DFT results

formula  space group  functional  remark  net magnetization [μB/atom]
LiMgZnVO4  P41, no. 76  r2SCAN+U  the magnetic order is undecided  0.25
CsTlCl2  Imma, no. 74  r2SCAN+rVV10  -  0.00